AlGa2In3Se3Te3, free-standing 2D crystal by PBEsol (remark: doubtful: the cell and its end members may not have kept one structure) => mixing enthalpy ΔH_mix with respect to InGaSeTe and InAlSeTe in the same 2D structure -2.373 meV atom⁻¹
AlGa3In4Se4Te4, free-standing 2D crystal by WC (remark: doubtful: it includes the strain energy of another functional's geometry) => mixing enthalpy ΔH_mix with respect to InGaSeTe and InAlSeTe in the same 2D structure -1.750 meV atom⁻¹